{"formula": "CH3C(CH)N(ads) → CH3CN(ads) + CH(ads) on NiSi(010) (Ni–Si termination, axis order b < a < c)", "xc": "optB88-vdW//rev-vdW-DF2", "remark": "the same calculation in rev-vdW-DF2 missed its lab check; the barrier may be too low, as DFT didn't follow the whole path", "activation barrier from the adsorbed reactant [eV]": 1.30}
{"formula": "V2AlC", "sg": "P63/mmc", "case": "Pt migration by the vacancy mechanism, on Al's site, paired with a vacancy of Al", "xc": "PBEsol on r²SCAN geometries", "remark": "not checked against measurements; activation energies built on it missed their lab check", "migration barrier (within the (001) plane) [eV]": 1.01, "top of the highest hop in which the guest moves (above the lowest guest-vacancy pair) [eV]": 1.01}
{"formula": "rearranged, initially bare monoclinic ZrO2(001) surface at an adsorbed HBr coverage of 0.9 nm⁻²", "case": "reaction HBr(g) → HBr(surface, split or whole), surface area of 1.07 nm² per cell", "xc": "RPBE//r²SCAN+rVV10", "remark": "not checked against measurements", "mean reaction energy (from zero up to this coverage) [eV]": -1.84}
{"formula": "intermediate complex in the ligand exchange TiH3I + BH3 → TiH4 + BH2I in the gas phase", "case": "singlet, with both the reactant and the product bonds", "xc": "PBE0-D3(BJ)//ωB97X-D3(BJ)", "remark": "not checked against measurements", "enthalpy at 298 K relative to the separated reactants [kJ/mol]": -116.4}
{"formula": "amorphous phase of In-Ga-Zn-O with 4:1:1 cation stoichiometry", "case": "O atom (bonded to 3 In and 1 Zn; 3.18 Å from the defect) at interstitial H (charge -1; as a hydroxyl; nearest metals In at 2.6 Å, In at 2.7 Å, In at 2.7 Å, In at 3.0 Å and In at 3.1 Å)", "xc": "r2SCAN meta-GGA", "remark": "such values missed their lab check; a learned potential made the glass; it may ionize in a larger cell; metals trap two of the electrons, and in HSE06 such forms are almost never as stable as charge +1", "quadrupole coupling C_Q of ¹⁷O [MHz]": 2.43, "field-gradient asymmetry η": 0.44}
{"formula": "molybdenum diffusion along the (11-21)[1-100] symmetric tilt grain boundary in hexagonal close-packed ruthenium", "xc": "DFT (PBEsol)", "remark": "the same calculation in r2SCAN missed its lab check", "segregation energy from its most stable site in bulk Ru (negative if bound) [eV]": -0.18}
{"formula": "GaAlAs2 (P-4m2) with S on 1.56% of the As sites (3.4×10²⁰ cm⁻³)", "case": "ordered alloy, periodic array of neutral dopants, at the undoped r2SCAN lattice, no spin-orbit coupling", "xc": "r2SCAN meta-GGA", "remark": "the same calculation in HSE06 missed its lab check; the sampled k-points may miss some valleys", "rise of the absorption edge (undoped host with as many electrons in jellium) [eV]": 0.309, "optical effective mass (undoped host with as many electrons in jellium) [m_e]": 0.276, "unscreened plasma energy (undoped host with as many electrons in jellium) [eV]": 1.31}
{"formula": "clean α-Al2O3(0001) surface", "case": "surface Al atom (bonded to 3 O, and to O of the adsorbate; 0.3 Å above the adsorbate-free surface's top heavy atom) beside intact adsorbed WOCl4, θ = 0.73 nm⁻²", "xc": "r²SCAN ΔSCF on r²SCAN+rVV10 geometries", "remark": "its lab check passed, but had no case like this; partly dissociated, with a bond stretched by over 18%; at best metastable, as a reacted form is lower; a bond of the surface opens", "core-level Al 2p3/2 binding-energy shift (relative to the substrate's own line) [eV]": 0.09, "initial-state part of the Al 2p3/2 shift (relative to the substrate's own line) [eV]": -0.19, "final-state (screening) part of the Al 2p3/2 shift (relative to the substrate's own line) [eV]": 0.28}
{"formula": "GaN", "sg": "P63mc", "case": "recoiling Ga atom, wurtzite structure, bonded to 4 N, 192-atom cell at 0 K, kicked about 3° off [11-20], 33° from pointing at a bonded neighbour, on a line that passes 0.2 Å from the Ga atom 3.2 Å ahead", "xc": "r²SCAN molecular dynamics", "farthest excursion of the struck atom (after a recoil of 35.7 eV) [Å]": 2.11, "farthest excursion of the struck atom (after a recoil of 42.8 eV) [Å]": 2.24, "farthest excursion of the struck atom (after a recoil of 51.4 eV) [Å]": 2.39, "farthest excursion of the struck atom (after a recoil of 61.6 eV) [Å]": 2.55}
{"formula": "Si4O5N2 on (001) silicon", "case": "Si atom (bonded to 2 O at 1.62 to 1.63 Å and 2 Si at 2.37 to 2.42 Å; bonded to the added O; 0.9 Å into the Si from the interface) at a regular Si-Si bond with added O (charge 0; 0.9 Å into the Si from the interface) in a stack", "xc": "HSE06 ΔSCF", "remark": "atoms' shifts narrowly missed their lab check; one small model of the interface; the frozen core made Si's shifts 12% too large in test molecules", "core-level Si 2p binding-energy shift (relative to the mean line inside the Si without the defect) [eV]": 1.86}
{"formula": "reaction Pt(CH3)2(cod)(g) + 2 HCHO(g) → Pt(s) + 5 C2H2(g) + 2 CO(g) + 6 H2(g)", "case": "cod: 1,5-cyclooctadiene", "xc": "rev-vdW-DF2", "remark": "this method missed its lab check, putting depositions too far uphill", "electronic reaction energy [eV]": 13.43, "reaction free energy with each gas at 1 bar (200 °C) [eV]": 4.88, "reaction free energy with each gas at 1 bar (300 °C) [eV]": 3.43, "reaction free energy with each gas at 1 bar (400 °C) [eV]": 1.96}
{"formula": "clean (-111)-oriented monoclinic HfO2 surface", "case": "surface Hf atom (bonded to 6 O, and to O of the adsorbate; 1.4 Å below the adsorbate-free surface's top heavy atom; one of 2 alike) beside the adsorbed product of the step CCTBA → CO* + C11H10Co2O5* (CCTBA dissociates at its Co-C bond), θ = 0.76 nm⁻²", "xc": "PBEsol ΔSCF on r²SCAN+rVV10 geometries", "remark": "its lab check passed, but had no case like this; the product may have lower forms; less sure for a transition metal in a compound", "core-level Hf 4f7/2 binding-energy shift (relative to the substrate's own line) [eV]": 0.13}